First-principles data

LAK on r2SCAN geometries gives an O atom (bonded to 3 In and 1 Zn; to 3 In without the defect; 2.58 Å from the defect) at an O vacancy (charge +2; the missing O was bonded to 1 In, 1 Ga and 2 Zn; nearest metals Zn at 1.9 Å, Ga at 2.1 Å, Zn at 2.5 Å, In at 3.0 Å and Ga at 3.1 Å) in InGaZnO4 in the amorphous phase (remark: such values missed their lab check; a learned potential made the glass) a C_Q (e²qQ/h) of ¹⁷O of 2.12 MHz.
r2SCAN ΔSCF predicts that an Au_Si center in quartz (SiO2) (space group P3221) (charge -3, atom: O with 1 Si at 1.60 Å and 1 Au at 2.04 Å, 2.0 Å from the defect) (remark: such values missed their lab check) has an E_B(O 1s) − E_B(O 1s, perfect crystal) of -5.03 eV, an initial-state component of the oxygen 1s XPS chemical shift, referenced to the defect-free host of -3.99 eV and a screening contribution to the O 1s binding-energy shift with respect to the pristine crystal of -1.04 eV.
ωB97M-V//ωB97X-D3(BJ) gives the gas-phase reaction HfCl4 + cyclo[CH2SiH2CH2SiH2] → Hf(CH2SiH2CH2SiH2Cl)Cl3 (second reactant: a molecular model of a carbosilane ring of two Si; surface modeled: a low-k organosilicate) (remark: not checked against measurements; the new group bends back onto the metal, which a surface may not allow; the bond is only partly broken in the product) a ΔH_r(T = 298 K) of -25.0 kJ mol⁻¹, a reaction Gibbs energy Δ_rG at 100 °C and 1 bar of 33.8 kJ mol⁻¹, a reaction Gibbs energy Δ_rG at 200 °C and 1 bar of 50.0 kJ mol⁻¹, a reaction Gibbs energy Δ_rG at 300 °C and 1 bar of 66.0 kJ mol⁻¹ and a reaction Gibbs energy Δ_rG at 400 °C and 1 bar of 81.9 kJ mol⁻¹.
r2SCAN + Boltzmann transport with a constant relaxation time predicts that Sc3TlB (space group Pm-3m) (r2SCAN structure) (remark: this method missed its lab check on Hall coefficients for a constant mean free path) has an ordinary R_H at 295 K (low-field limit, negative if electron-like) of 9.03 ×10⁻¹⁰ m³/C.
PBE0-D3(BJ)//ωB97X-D3(BJ) predicts that the ionizing electron–molecule collision e + Si(NC4H8) → NC4H8 + Si⁺ + 2e in the gas phase (ligand: pyrrolidino) (remark: not checked against measurements) has a thermodynamic threshold (T = 0 K) of 11.99 eV.
vdW-DF2 predicts that thiophene adsorbed on bare TiN(100) (undissociated, 0.86 molecules/nm²) (remark: the same calculation in r2SCAN+rVV10 missed its lab check) has an adsorption energy E_ads (negative = exothermic) of -0.57 eV.
HSE06 hybrid DFT gives a Mn_Hf center in monoclinic HfO2 (spin magnetic moments of 5 and 4 μB in charge states +2 and +1, respectively) (remark: the spin is unsure; such values missed their lab check) an energy of the effective phonon mode at charge +2, 1D configuration coordinate for the +2/+1 transition of 25 meV, a ΔE_rel at q = +1, initial geometry q = +2 of 1.01 eV, a Huang–Rhys factor in charge state +1, starting from the geometry of charge state +2 of 31, an energy of the effective phonon mode at charge +1, 1D configuration coordinate for the +2/+1 transition of 26 meV and a full width at half maximum of the emission band at 0 K for electron capture at charge +2 of 0.45 eV.
rev-vdW-DF2//r2SCAN+rVV10 predicts that the etch step (*Si)SiF3 + F(g) → *Si• + SiF4(g) (F• breaking the last Si-Si back bond; once the site has reacted with 2 F2; Ge in place of one of the site's Si neighbours) on Si(100)-(2×1) surface with every surface dimer terminated by one F per atom (surface unit cell of 1.18 nm²) (remark: r2SCAN+rVV10 missed its lab check on barriers; its electronic state is in doubt; no saddle was found; semilocal DFT tends to lower or remove radicals' barriers) has an overall barrier height with desorption, max(E_j − E_i) for state j after state i of 0.37 eV.
rev-vdW-DF2 predicts that SiF3I/CoSi2(111) (Si-terminated) (remark: this method missed its lab check on binding energies) has a harmonic ΔG_ads at 200 °C, 10 Pa of 0.90 eV, a harmonic ΔG_ads at 300 °C, 10 Pa of 1.14 eV and a harmonic ΔG_ads at 400 °C, 10 Pa of 1.38 eV.
DFT (PBEsol) predicts that an As_Ga center in α-Ga2O3 (q = +2) has a smallest eigenvalue of the on-site force-constant matrix of As of 29.3 eV/Å², a middle eigenvalue of the on-site force-constant matrix of As of 32.5 eV/Å² and an As self-force constant along the stiffest principal axis of 32.5 eV/Å².
harmonic transition-state theory on optB88-vdW//rev-vdW-DF2 predicts that cyclo[C(CH2CH3)(O)CCHCHCHCH]* + O* → cyclo[C(CH2CH3)(O)CCCHCHCH]* + OH* on Mo(321) (remark: the same calculation in rev-vdW-DF2 missed its lab check on barriers) has a lg(k_f/s⁻¹) at 200 °C, site-normalised, unit coverages of 0.6, a lg(k_f/s⁻¹) at 300 °C, site-normalised, unit coverages of 3.0, a lg(k_f/s⁻¹) at 400 °C, site-normalised, unit coverages of 4.6 and a log10 of the reverse rate constant in s⁻¹ at 300 °C, per site at unit coverages of 2.6.
transition-state theory with Eckart tunneling on ωB97M-V//ωB97X-D3(BJ) predicts that CrO2Cl2 + NH3 → CrO(NH2)(OH)Cl2 (addition, gas phase) (remark: not checked against measurements; may be far slower at low pressure) has a log10 of the per-collision reaction probability at 100 °C in the high-pressure limit of -24.7, a log10 of the per-collision reaction probability at 200 °C in the high-pressure limit of -20.5, a log10 of the per-collision reaction probability at 300 °C in the high-pressure limit of -17.6 and a log10 of the per-collision reaction probability at 400 °C in the high-pressure limit of -15.6.